Calculated properties

| Formula | Space group | Functional | Remark | Energy of mixing from NaLaTi2O6 and NaLaZr2O6 in the Cmmm structure [meV/atom] |
|---|---|---|---|---|
| NaLaZrTiO6 | No. 10 | MACE-MPA-0 (machine-learned potential) | doubtful: the cell and its end members may not have kept one structure | 18.38 |